HSE06 run on diamond cubic silicon, substitutional Re, most favourable atomic arrangement for each defect charge (remark: a charge isn't stable at this strain) finished: E_f(ε) − E_f(0) for charge state q = +1 with EF at the VBM, biaxial strain ε = -2% in the (001) plane, most favorable orientation = 125 meV, E_f(ε) − E_f(0) for charge state q = +1 with EF at the VBM, biaxial strain ε = +2% in the (001) plane, most favorable orientation = 99 meV, strain-induced shift in formation energy for the lowest-energy defect orientation, uniaxial stress along [110], -1% strain, q = +1, EF = E_VBM = 82 meV, strain-induced shift in formation energy for the lowest-energy defect orientation, uniaxial stress along [110], +1% strain, q = +1, EF = E_VBM = 24 meV